Computed values

baddeleyite-type HfO₂, Hᵢ-C_O complex, O site, CN = 4 (Hf), d_avg = 2.20 Å, M = 1 μB (q = 0), 0 μB (q = -1), metastable at q = 0
functional: HSE
remark: one charge is never the lowest (negative U); the host also self-traps holes; such energies were too low in their lab check
Eem for hole capture at q = -1 (vertical, if radiative): 1.56 eV
vertical photoionization energy for hole emission from charge state 0: 3.66 eV